Calculated properties

At the DFT (PBE) level, DyLaRu6C4 in P6/mmm (biaxially strained by +3.6% in the (11-20) plane, cell otherwise fixed) shows a net magnetization of 0.40 μB per atom. In experiments on unstrained AlPO4 (phase not stated), the optical gap is 8.1 eV. At the HSE06@PBE level, berlinite AlPO4 in P3121 (+3.6% shear strain between [1-100] and [11-20]) shows a calculated band gap Eg of 7.44 eV. According to HSE06@PBE, Cs5AgSe3 in P-62m has a calculated Eg^dir of 1.921 eV. According to DFT (PBEsol), Ga3P2Sb in I-4m2 ((110)-plane biaxial strain: -1.5%) has a lattice parameter a of 4.003 Å, a unit-cell edge length c of 16.71 Å, a density of 4.876 g/cc, a nearest-neighbor distance averaged over all atoms of 2.410 Å, a minimum distance from Ga to its nearest neighbors of 2.379 Å and a maximum first-shell Ga–neighbour separation r_max of 2.565 Å. According to DFT (PBEsol), Ga2AlN3 in Imm2 has a direction-averaged hole mass mh (harmonic mean) of 0.470 m0. According to DFT (PBE), Na2TaNbO6 in P4/m has a mean atomic volume of 12.2 Å^3/atom. At the HSE06 hybrid DFT level, ScYN2 in P3m1 shows a calculated band gap Eg of 2.26 eV. According to PET-OMAD-S (machine-learned potential), SrCaSbI in Pmmm (remark: without LO-TO splitting) has a top zone-centre optical mode of 164 cm⁻¹.